Calculated properties

With DFT (r2SCAN), we obtain for Mn2GaAl (Pmmm) (no spin) (remark: doubtful: it includes the strain energy of another functional's geometry) an energy relative to the ferromagnetic start of 1054 meV per Mn atom.